Calculated properties

[BEEF-vdW] Fe2Co2PtNi (P-3m1): N(E) within ~0.2 eV of E_F = 0.539 states/eV per atom, degree of spin polarisation around E_F = -52.85 %, highest spin moment of any atom = 2.740 μ_B
[optB88-vdW] (110)-oriented La2AsSe surface (P4/mmm), 6.1 Å film: N(E) within ~0.2 eV of E_F = 0.460 states/eV per atom
[r2SCAN] In5As2Sb3 (R-3m), (11-20) surface, 4.1 Å film: N(E) within ~0.2 eV of E_F = 0.273 states/eV per atom
[r2SCAN+SOC] Ba3Ga2Si4 (C2/m), (001) surface, 8.8 Å film: N(E) within ~0.2 eV of E_F = 0.254 states/eV per atom
[N12] (010)-oriented HfNbNiSi2 surface (C2/m), 7.6 Å film: N(E) within ~0.2 eV of E_F = 0.694 states/eV per atom
[r2SCAN] KMnTe2 (I-4m2): N(E) within ~0.2 eV of E_F = 0.384 states/eV per atom, average Fermi velocity = 4.115 10⁵ m/s, degree of spin polarisation around E_F = 99.46 %, highest spin moment of any atom = 4.262 μ_B
[HISS] TiTe (titanium monotelluride) (P4/nmm): N(E) within ~0.2 eV of E_F = 0.338 states/eV per atom, average Fermi velocity = 3.052 10⁵ m/s
[r2SCAN] (100)-oriented ordered W0.75Mo0.25 surface (I4/mmm), 6.7 Å film (remark: doubtful): N(E) within ~0.2 eV of E_F = 0.732 states/eV per atom
[PBEsol] (10-10)-oriented CoCuSn6 surface (R-3), 7.0 Å film: N(E) within ~0.2 eV of E_F = 0.512 states/eV per atom
[SOGGA] BaY4In5 (P4/mmm) (remark: doubtful): N(E) within ~0.2 eV of E_F = 0.582 states/eV per atom
[v2-sregTM] YCoSb2 (P4/nmm): N(E) within ~0.2 eV of E_F = 0.530 states/eV per atom, degree of spin polarisation around E_F = -2.53 %, highest spin moment of any atom = 0.997 μ_B
[HSE06] BaRhAg2In4 (R-3m), (11-20) surface, 9.2 Å film: N(E) within ~0.2 eV of E_F = 0.436 states/eV per atom
[r2SCAN] NbVMo3 (Cmcm): N(E) within ~0.2 eV of E_F = 0.535 states/eV per atom
[HSE06] Nb4Sn3 (I4/mmm), (101) surface, 10.6 Å film: N(E) within ~0.2 eV of E_F = 0.537 states/eV per atom
[HSE06] La3Cu2Zn (P4/mmm): N(E) within ~0.2 eV of E_F = 0.748 states/eV per atom
[PBEsol] ScWO4 (Cmmm), (010) surface, 13.9 Å film: N(E) within ~0.2 eV of E_F = 0.440 states/eV per atom